{"formula": "CuNiH3", "sg": "Pm-3m", "xc": "DFT (LDA)", "formation energy [eV/atom]": 0.0}
{"formula": "Sr2Pd3Ge", "sg": "R-3m", "xc": "vdW-DF-cx", "formation energy [eV/atom]": -0.8}
{"formula": "barium selenide Ba₂Se₃", "sg": "#109", "xc": "SOGGA", "formation energy [eV/atom]": -1.6}
{"formula": "LaAuSb", "sg": "P3m1", "xc": "DFT (PBEsol)", "formation energy [eV/atom]": -0.9}
{"formula": "PdMgSn", "sg": "F-43m", "xc": "MS-B86bl", "formation energy [eV/atom]": -0.6}
{"formula": "Tl₃OI", "sg": "#221", "xc": "SevenNet-0 (machine-learned potential)", "formation energy [eV/atom]": -0.5}
{"formula": "strontium gold oxide Sr₂AuO₄", "sg": "#139", "xc": "hybrid DFT (HSE06)", "formation energy [eV/atom]": -1.6}
{"formula": "indium aluminum sulfide InAlS₃", "sg": "#36", "xc": "r2SCAN+D3(BJ)", "formation energy [eV/atom]": -1.1}